DFT results

At the r²SCAN+rVV10 level, the (001) surface plane of As$_4$In$_3$LiMg (P$\bar{4}$m2) shows a surface energy σ of 0.85 J/m^2.

According to r2SCAN, the (301) surface plane of Gd$_2$N$_2$O$_5$Ta$_2$ (I4$_1$22) has a surface energy σ of 1.45 J/m^2.

According to r2SCAN, the (001) surface plane of BaGa$_2$S$_6$Si (P1) (remark: may be polar) has a surface energy σ of 0.52 J/m^2.

According to r2SCAN, the (201) surface plane of Ca$_3$O$_8$V$_2$ (C2/m) has a surface energy σ of 0.71 J/m^2.